Formula & Theory & Remark & Result \\
\hline
Ti(10-11)/CdCN$_2$(01-12) & r2SCAN+rVV10 & - & shortest film–substrate distance 2.19 angstrom; interface dipole Δ 0.834 eV \\
In(101) deposited on scheelite-structured PbWO$_4$(101) & r2SCAN+rVV10 with HSE06 band edges & - & n-SBH 1.45 eV \\
I4/mmm TiGa3(112) on P4/nmm WO3(001), fit 2 & r2SCAN+rVV10 & - & shortest film–substrate distance 1.83 angstrom; interface dipole Δ -2.29 eV \\
Pt(100)/Bi$_2$TeO$_5$(100) & r2SCAN+rVV10 & this method failed a lab check: work of separation & work of separation 1.22 J m-2 \\
monoclinic MoO$_2$(10-1)/cubic CdSe(110) & r2SCAN+rVV10 & this method failed a lab check: work of separation & work of separation 0.612 J m-2 \\
monolayer phosphorene/Ti(0001) interface & r2SCAN+rVV10 with HSE06 band edges & the sheet didn't stay whole; this method failed a lab check: a barrier's change between two contacts, against spectra & n-SBH 0.820 eV; p-SBH 0.698 eV \\
MoSe2 on WTeSe & HSE06 with r2SCAN's spin-orbit shift & - & computed energy gap of the bottom layer 1.49 eV; computed energy gap of the top layer 1.79 eV \\
MoSi2N4 on Mo0.5W0.5S2 & r2SCAN+rVV10 & - & E$_{bind}$ 20.2 meV/Å^2; interlayer spacing 3.35 angstrom; interface dipole Δ -0.0815 eV \\